{"formula": "P63/mmc MoTe2(0001) on P42/mnm MgH2(110), fit 2", "xc": "r2SCAN+rVV10 with HSE06 band edges", "valence band lineup (film measured from the substrate) [eV]": 2.19, "conduction band lineup (film measured from the substrate) [eV]": -1.48}
{"formula": "CaMg2As2(10-11) grown on BaSnO3(100), fit 2", "xc": "r2SCAN+rVV10 with HSE06 band edges", "valence band lineup (film measured from the substrate) [eV]": 2.70, "conduction band lineup (film measured from the substrate) [eV]": 1.96}
{"formula": "ScF3(110) grown on Si(100), fit 4", "xc": "r2SCAN+rVV10 with HSE06 band edges", "valence band lineup (film measured from the substrate) [eV]": -6.40, "conduction band lineup (film measured from the substrate) [eV]": 1.28}
{"formula": "AlAs(110) grown on Pb2ZrTiO6(110) [perovskite (100)], fit 2", "xc": "r2SCAN+rVV10 with HSE06 band edges", "valence band lineup (film measured from the substrate) [eV]": 2.34}
{"formula": "CsICl2(01-12) grown on GaAs(110)", "xc": "r2SCAN+rVV10 with HSE06 band edges", "valence band lineup (film measured from the substrate) [eV]": -0.966, "conduction band lineup (film measured from the substrate) [eV]": 0.935}
{"formula": "I-4m2 KGa3(112) on Fd-3m Ge(100)", "xc": "r2SCAN+rVV10 with HSE06 band edges", "valence band lineup (film measured from the substrate) [eV]": -0.162, "conduction band lineup (film measured from the substrate) [eV]": -0.314}
{"formula": "I23 Bi12SiO20(110) on I-42d SiO2(100)", "xc": "r2SCAN+rVV10 with HSE06 band edges", "valence band lineup (film measured from the substrate) [eV]": 2.15, "conduction band lineup (film measured from the substrate) [eV]": -2.31}
{"formula": "BeO2H2(011) grown on BaO(100)", "xc": "r2SCAN+rVV10 with HSE06 band edges", "valence band lineup (film measured from the substrate) [eV]": -2.30, "conduction band lineup (film measured from the substrate) [eV]": 2.08}
{"formula": "Fm-3m MgSe(100) on Pnma InSbS3(001)", "xc": "r2SCAN+rVV10 with HSE06 band edges", "valence band lineup (film measured from the substrate) [eV]": 0.968, "conduction band lineup (film measured from the substrate) [eV]": 1.35}
{"formula": "GaP(100) grown on tetragonal ZrO2(001), fit 2", "xc": "r2SCAN+rVV10 with HSE06 band edges", "valence band lineup (film measured from the substrate) [eV]": 3.96, "conduction band lineup (film measured from the substrate) [eV]": 0.481}
{"formula": "P63/mmc LiO(10-10) on Fd-3m Ge(110)", "xc": "r2SCAN+rVV10 with HSE06 band edges", "valence band lineup (film measured from the substrate) [eV]": -1.18, "conduction band lineup (film measured from the substrate) [eV]": 2.52}
{"formula": "InSb(110) grown on Ga2AsP(100) [zincblende (110)], fit 3", "xc": "r2SCAN+rVV10 with HSE06 band edges", "valence band lineup (film measured from the substrate) [eV]": 0.179, "conduction band lineup (film measured from the substrate) [eV]": -1.49}